Calculated properties

compound & symmetry & case & theory & remark & result \\
\hline
BAs & P6₃/mmc, #194 & freestanding sheet, 2 layers & HSE06 & - & ionization potential 5.25 eV \\
(111) Ge-I surface & - & 16.4 Å film, hydrogen-capped & PBE & - & CBM depth below vacuum 4.07 eV \\
(100) ordered Sc₀.₅In₀.₅N surface & C2/m, #12 & 9.7 Å film & PBE & - & electron work function 3.71 eV \\
BiBr₃ & C2/m, #12 & - & GLLB-SC & - & hole conductivity effective mass (directional harmonic mean) 2.591 m₀ \\
(100) ordered Sb₀.₅PAs₀.₅Ga surface & Imm2, #44 & 3.9 Å film & PBEsol & - & CBM depth below vacuum 4.88 eV \\
CuYAsP & P4/nmm, #129 & Pb_As center, 25% Pb & WC & doubtful & D(E) averaged from about 0.4 eV below to about 0.4 eV above EF 0.255 states/eV per atom \\
(001) NiCo₂Fe₂ surface & C2/m, #12 & 10.9 Å film & PBE & - & magnetic moment 1.90 μB per atom \\
(112̄0) ordered Cd₀.₂Hg₀.₂Zn₀.₆S surface & R3m, #160 & 3.9 Å film & SevenNet-0 (machine-learned potential) & - & E_surf 0.23 J/m² \\
tetragonal TiPbO₃ & - & In_Pb center, 25% In & r2SCAN & - & total spin moment per cell 1 Bohr magnetons; largest single-site spin moment (m_max) 0.424 Bohr magnetons \\
Bi₅SbTe₂Se₇ & - & freestanding sheet & PBEsol & - & ionization potential 5.71 eV \\
cinnabar HgTe & - & As_Te center, 1 in 12 & PET-OMAD-S (machine-learned potential) & - & energy of substitution 0.70 eV \\
ordered Si₂.₅Ge₀.₅C₂ & Imm2, #44 & B_C center (site 1 of 2), 12.5% B & r2SCAN & - & unit cell dimension a 3.151 Å; unit-cell parameter b 16.50 Å; lattice parameter c 4.671 Å; doped-site bond distance d_avg, averaged over the 4 nearest neighbours 1.969 Å; per-atom volume change ΔV/V0 1.931 % \\